First-principles data

HSEsol run on Se3TeV2 in P-3m1 (remark: doubtful: it includes the strain energy of another functional's geometry) finished: mixing enthalpy with respect to P-3m1 VTe2 and P-3m1 VSe2 = -2.302 meV per atom
HSE06+D3(BJ) run on V4Te7Se in P3m1 (remark: doubtful: the cell and its end members may not have kept one structure) finished: mixing enthalpy with respect to P-3m1 VTe2 and P-3m1 VSe2 = -13.85 meV per atom